Crystal & Space group & Case & Functional & Remark & Result \\
\hline
clean (001) face of TiSi2 in the C54 structure & - & I atom (bonded to Ti of the surface; one of 2 alike) of reacted SiH2I2 (split into SiH2 (on Si and Ti) and 2 × I (on Ti)), adsorbate coverage of 0.64 per nm² & PBEsol ΔSCF on r2SCAN+rVV10 geometries & its lab check passed, but had no case like this; the thin slab distorts; the surface is metastable, as it has a lower form; other products may be lower & core-level I 3d5/2 binding energy (from the Fermi level, calibrated to one measured line) 619.04 eV \\
carbon (C) & Fd-3m, No. 227 & constant hydrostatic P = −2 GPa, (111)[11-2] shear, other σij relaxed, stress and strain referenced to the state under P alone & r²SCAN & - & distance between the C-C neighbours that the load stretches most (at 17.5% shear strain) 1.616 Å; distance between the C-C neighbours that the load stretches most (at 21% shear strain) 1.632 Å; distance between the C-C neighbours that the load stretches most (at 24.5% shear strain) 1.648 Å; distance between the C-C neighbours that the load stretches most (at 28% shear strain) 1.663 Å; distance between the C-C neighbours that the load stretches most (at 30.2% shear strain) 1.677 Å; distance between the C-C neighbours that the load stretches most (at 31.5% shear strain) 1.698 Å \\